formula & symmetry & system & method & remark & result \\
\hline
gaseous GaOBr & - & name: bromooxogallium & binary-encounter-Bethe (BEB) theory on Hartree-Fock orbitals with an ωB97M-V threshold & not checked against measurements & Maxwellian-averaged ionization rate coefficient at an electron temperature of 2 eV 2.1e-16 m³/s; Maxwellian-averaged ionization rate coefficient at an electron temperature of 3 eV 1.8e-15 m³/s; Maxwellian-averaged ionization rate coefficient at an electron temperature of 5 eV 1.2e-14 m³/s; Maxwellian-averaged ionization rate coefficient at an electron temperature of 10 eV 5.9e-14 m³/s \\
an extra Sr atom in amorphous InGaZnO4 & - & charge +2, mean over cells' lowest sites & r²SCAN & a learned potential made the glass & QTAIM charge of Sr 1.63 e; net magnetic moment (spin) 0 μB \\
tetragonal SrTiO$_{3}$ & - & strontium–oxygen divacancy ($\mathrm{V_{Sr}}$–$\mathrm{V_{O}}$), charge +1, spin 1/2, on the O site with 4 Sr and 2 Ti at a mean 2.49 Å, about C1 symmetry, nucleus: Sr with 12 O at 2.64 to 2.96 Å, 2.94 Å from the atom with the most spin & r²SCAN on HSE06 geometries & this charge is never the stable one; some of the distortion may be the host's own; the isotropic part lacks core polarization & ⁸⁷Sr Fermi contact constant a 2.63 MHz; axial hyperfine constant b(⁸⁷Sr) (with A∥ = a + 2b) 0.14 MHz \\
reaction Ca(O$_{2}$CH)$_{2}$(g) + e⁻ → Ca(O$_{2}$CH)(g) + O$_{2}$CH⁻(g) & - & - & ωB97M-V//ωB97X-D3(BJ) & not checked against measurements & 0 K thermochemical threshold energy 2.39 eV \\
a-In–Ga–Zn–O with cation ratio In:Ga:Zn = 5:1:3 & - & O atom (bonded to 3 In at 2.03 to 2.11 Å), quenched, defect-free, sample ID 4 & r²SCAN & such values missed their lab check; a learned potential made the glass & ¹⁷O quadrupolar coupling constant C_Q 5.86 MHz; asymmetry parameter η of the electric field gradient tensor 0.68 \\
a-InGaZnO$_{4}$ at a low density of 5.53 g/cm³ & - & O atom (bonded to 1 In and 3 Ga; 3.56 Å from the defect) at interstitial H (charge -1; as a hydroxyl; nearest metals Zn at 2.4 Å, In at 2.5 Å, In at 2.5 Å, In at 2.6 Å and Ga at 2.9 Å) & HSE06 on r²SCAN geometries & such values missed their lab check; a learned potential made the glass; it may ionize in a larger cell; metals trap two of the electrons, and in HSE06 such forms are almost never as stable as charge +1 & ¹⁷O quadrupolar coupling constant C_Q 3.97 MHz \\
a regular Ge-Ge bond near the interface of GeO2 on Ge(001) & - & 1.1 Å into the Ge from interface 1, total charge 0, reaction: among the atoms of Ge-Ge + NH3, a step that breaks Ge-Ge, Ge-Ge, Ge-N and N-H and forms Ge-H, Ge-N and Ge-H & HSE06 & one path at one site in one model; not checked against measurements & energy change from the isolated neutral site and gaseous NH$_{3}$ to the initial state 0.07 eV; energy of the final state with respect to the neutral site plus free NH$_{3}$ 2.79 eV \\
amorphous In-Ga-Zn oxide (In:Ga:Zn = 1:3:6) & - & O atom (bonded to 1 In, 1 Ga and 1 Zn; 3.36 Å from the defect) at an O vacancy holding one H (charge -1; as H on metal; the missing O was bonded to 1 In, 2 Ga and 1 Zn; nearest metals Ga at 1.7 Å, Ga at 1.7 Å, Zn at 1.9 Å, In at 2.6 Å and Ga at 3.2 Å) & r²SCAN & not checked against measurements; a learned potential made the glass; metals trap two of the electrons, and in HSE06 such forms are almost never as stable as charge +1; without the cell's charged background, about 0.2 eV higher per unit of positive charge; with the core hole its sign may differ & initial-state oxygen 1s core-electron binding energy minus its mean value in the film without defects -0.55 eV; initial-state O 1s core-level shift (CLS) from the same atom's binding energy in the pristine structure -0.26 eV \\
SiI$_{2}$CH$_{2}$CHCH$_{2}$* → CH$_{2}$CHCH$_{2}$* + SiI$_{2}$* on Ni/Si-terminated NiSi(111) & - & - & harmonic transition-state theory on r²SCAN+rVV10//rev-vdW-DF2 & the same calculation in rev-vdW-DF2 missed its lab check on barriers; no saddle was found on the path & log10 k$_{fwd}$ (s⁻¹) at 200 °C -1.6; log10 k$_{fwd}$ (s⁻¹) at 300 °C 1.1; log10 k$_{fwd}$ (s⁻¹) at 400 °C 3.0 \\
homogeneous gas reaction in which Ti(CH$_{3}$)Cl$_{3}$ and BH$_{3}$ swap ligands to yield TiHCl$_{3}$ and BH$_{2}$CH$_{3}$ & - & - & ωB97X-D3(BJ) & - & Ti–C bond distance (reacting bond, first reactant) 2.01 angstrom; MBO of the reacting Ti–C bond in reactant 1 1.20; Hirshfeld charge q_Ti in reactant 1 0.45 e; internuclear distance of the reacting B–H bond in the second reactant 1.20 angstrom; Mayer bond order of the second reactant's reacting boron–hydrogen bond 0.98; net atomic charge of B in the second reactant from Hirshfeld analysis 0.18 e \\
gaseous Mg(OMe)2 & - & name: dimethoxomagnesium & ωB97M-V//ωB97X-D3(BJ) & - & change in cation energy upon geometry optimization from the neutral structure -0.25 eV \\
the gas-phase reaction LuF3 → LuF2 + F & - & - & r²SCAN-D4//PBE0-D3(BJ) & not checked against measurements & bond dissociation enthalpy at 298 K 621.2 kJ/mol \\
amorphous Ga-Zn oxide (Ga:Zn = 2:1) & - & O atom (bonded to 2 Ga and 1 Zn at 1.85 to 1.99 Å), defect-free, quenched sample 1 & LAK on r²SCAN geometries & such values missed their lab check; a learned potential made the glass & ¹⁷O quadrupolar coupling constant C_Q 4.23 MHz \\
mono-Cl-terminated Si(100)-(2×1) (one Cl bonded to each dimer atom) & - & etch step (*Ge)SiCl3 + HCl(g) → *GeH + SiCl4(g) (HCl breaking the last Si-Ge back bond; once the site has reacted with 2 Cl2; Ge in place of two of the site's Si neighbours), 1.18 nm^2 surface supercell & RPBE//r²SCAN+rVV10 & r2SCAN+rVV10 missed its lab check on barriers; a higher saddle may lie on the way; a lower path may exist; includes the strain of a crowded layer; other bonds change too & activation barrier from an intermediate 3.82 eV; ΔE$_{TS}$ (relative to the separated reactants) 0.19 eV; reverse reaction barrier with the products still adsorbed 3.96 eV \\
amorphous oxide of In and Ga in the atomic ratio 1:1 & - & O atom (neighbours Ga at 1.84 Å (which has 4 O), Ga at 1.92 Å (4 O), In at 2.25 Å (6 O); 2.44 Å from the defect) at interstitial H (charge -1; as H on metal; nearest metals Ga at 1.6 Å, Ga at 2.5 Å, Ga at 2.5 Å, In at 2.9 Å and Ga at 3.2 Å) & LAK ΔSCF on r²SCAN geometries & not checked against measurements; a learned potential made the glass; usually not the lowest form at this charge; without the cell's charged background, about 0.2 eV higher per unit of positive charge & E$_{B}$(O 1s) − ⟨E$_{B}$(O 1s, defect-free film)⟩ 0.32 eV \\
nitrogen-on-oxygen substitutional defect in amorphous indium-gallium-zinc oxide (In:Ga:Zn molar ratio of 2:1:3) & - & on a threefold-coordinated O site with Zn (1.88, 1.92 Å) and In (2.04 Å) neighbors in the pristine host & HSE06 & a learned potential made the glass; not checked against measurements, and a related check on crystals missed; one site in one model & O vacancy filling energy relative to ½N$_{2}$ (q = 0 empty, q = -1 filled, E$_{F}$ at the CBM, negative if exothermic) 1.25 eV; O vacancy filling energy relative to ½N$_{2}$ (q = +2 empty, q = -1 filled, E$_{F}$ at the CBM, negative if exothermic) 1.03 eV \\
reaction 17 NiSi(s) + Ni(tmeda)Cl2(g) → 9 Ni2Si(s) + 1/2 Si3N4(s) + 6 SiC(s) + 1/2 SiCl4(g) + 8 H2(g) & - & tmeda: tetramethylethylenediamine & r²SCAN+rVV10//rev-vdW-DF2 & this method missed its lab check, putting depositions too far uphill & ΔE$_{rxn}$ (electronic) -4.20 eV; reaction Gibbs energy at 200 °C with all gaseous species at partial pressures of 1 bar -10.15 eV; reaction Gibbs energy at 300 °C with all gaseous species at partial pressures of 1 bar -11.03 eV; reaction Gibbs energy at 400 °C with all gaseous species at partial pressures of 1 bar -11.90 eV \\
gaseous Ru(NMe2)3⁻ & - & singlet, anion of: tris(dimethylamido)ruthenium & ωB97X-D3(BJ) & - & E$_{ZPE}$ 6.608 eV \\
gaseous La(OMe)⁺ & - & doublet, cation of: methoxolanthanum & ωB97X-D3(BJ) & - & Hirshfeld atomic charge of La 1.20 e; methoxy group Hirshfeld charge q(OMe) -0.19 e; Hirshfeld spin on La 1.00; methoxido ligand spin population from Hirshfeld analysis 0.00 \\
SiC & F-43m & (111)[1-10] shear loading, all other σ$_{ij}$ = 0 & r²SCAN & - & energy increase ΔE relative to the unsheared crystal at 21% shear strain 217.9 meV atom⁻¹; energy increase ΔE relative to the unsheared crystal at 24.5% shear strain 288.6 meV atom⁻¹; energy increase ΔE relative to the unsheared crystal at 28% shear strain 365.1 meV atom⁻¹; energy increase ΔE relative to the unsheared crystal at 31.5% shear strain 445.7 meV atom⁻¹; energy increase ΔE relative to the unsheared crystal at 35% shear strain 528.1 meV atom⁻¹; energy increase ΔE relative to the unsheared crystal at 38.5% shear strain 610.3 meV atom⁻¹ \\
SiO$_{2}$/Si$_{3}$N$_{4}$ interface & - & Si atom (bonded to 4 N at 1.67 to 1.82 Å; 3.1 Å from the defect's centre; 6.9 Å into the amorphous Si3N4 from the interface) at an N vacancy (charge +1; 4.6 Å into the amorphous Si3N4 from the interface) in a stack & PBEsol ΔSCF on HSE06 geometries & atoms' shifts narrowly missed their lab check; one small model of the interface; the frozen core made Si's shifts 12% too large in test molecules & final-state relaxation contribution to the Si 2p BE shift vs. the same atom with no defect -0.01 eV \\
decomposition of surface-bound CH$_{3}$CHC to surface-bound CH$_{2}$CHC and hydrogen adatom on Ru(0001) & - & - & rev-vdW-DF2 & this method missed its lab check & transition-state energy relative to the adsorbed reactant 0.68 eV \\
F interstitial defect in amorphous In$_{2}$O$_{3}$ & - & site occupied as fluoride at defect charge -1, F shared by two In cations 2.22 and 2.24 Å away, electron chemical potential at the CBM, ½F$_{2}$ reference state & HSE06 & a learned potential made the glass; not checked against measurements; one site in one model & energy required to form the defect in charge state -1 -2.53 eV \\
NbI$_{5}$ + N$_{2}$H$_{4}$ → Nb(NH$_{2}$NH)I$_{4}$ + HI (gas-phase protonolysis) & - & - & ωB97X-D3(BJ) & - & ΔS$_{rxn}$ at 298 K and 1 bar -24.0 J/(mol K); ΔZPVE from reactants to products -10.5 kJ/mol \\